MgVN2 (#166), (11-20)-oriented surface, 5.8 Å thin film; DFT (r2SCAN); magnetization M: 0.2 Bohr magnetons per atom